Calculated properties

With r2SCAN, we obtain for a (110) slab of MoW8 in I4/mmm, No. 139 (6.7 Å thick film) a work function Φ of 5.0 eV.

Calculations on a (11-20) slab of HfN4Nb2W in P-6m2, No. 187 (5.9 Å thick film) with HSE06 yield a work function Φ of 3.9 eV.

With r2SCAN, we obtain for a (010) slab of GePdRuSi in Pmn2_1, No. 31 (11.3 Å thick film) (remark: doubtful) a work function Φ of 4.8 eV.

With HSE06, we obtain for the (110) surface of Sr3Au2Sn in P4/mmm (10.7 Å film) a work function Φ of 2.7 eV.

With r2SCAN, we obtain for the (101) surface of Mg5Zn4Al4 in I4/m (11.3 Å film) a work function Φ of 3.9 eV.

Calculations on a (100) slab of IrNb4Ru5 in P-1, No. 2 (8.9 Å thick film) with r²SCAN+SOC yield a work function Φ of 4.2 eV.

Calculations on a (100) slab of CaIr2Ti2 in I4/mmm, No. 139 (6.3 Å thick film) with PBEsol yield a work function Φ of 3.9 eV.

With HSE03, we obtain for the (110) surface of Hf3MnIr2 in P4/mmm (6.9 Å film) a work function Φ of 4.2 eV.

Calculations on a (100) slab of La2Ni2Zn in Immm, No. 71 (8.6 Å thick film) with HSE06 yield a work function Φ of 2.8 eV.

Calculations on a (11-20) slab of BaCuIrRh in R3m, No. 160 (8.7 Å thick film) with PBEsol yield a work function Φ of 3.7 eV.

With PBEsol, we obtain for a (110) slab of Al2CoNi2Pt in P4mm, No. 99 (4.0 Å thick film) a work function Φ of 4.9 eV.

With HSE06, we obtain for Zn substituting for Au in a sheet of Au2BrI (25% Zn) (remark: doubtful) a work function Φ of 4.9 eV.

With PBEsol, we obtain for a (11-20) film of ScCu4P2 (about 8 Å thick (on the ordered crystal's own axes), with Co for the outermost Cu) a work function Φ of 4.5 eV.

Calculations on a (001) slab of B19 MoRh in Pmma, No. 51 (19.1 Å thick film) with HISS yield a work function Φ of 4.8 eV.

Calculations on the (101) surface of Ta2Ru3Al in P4/mmm (5.9 Å film) with AM05 yield a work function Φ of 3.4 eV.

With PBEsol, we obtain for a (101) slab of SnZr2 in I4/mcm, No. 140 (10.9 Å thick film) a work function Φ of 3.7 eV.